Simulation summary

Br₈Cs₃TlZn₂ (P3̄m1) / r2SCAN+rVV10 / electron mass (in the ab plane): 0.32 m_e / electron mass (along c): 4.0 m_e
BeInF3 (Pnma) / DFT-r2SCAN / formation energy: -2.78 eV/atom